Formula	Symmetry	Method	zz component of the Rh electric-field-gradient tensor in its principal axis system [×10²¹ V/m²]	η_Q(Rh)
Rh1 Sn4 Y2	Amm2, #38	r2SCAN	-0.95	0.95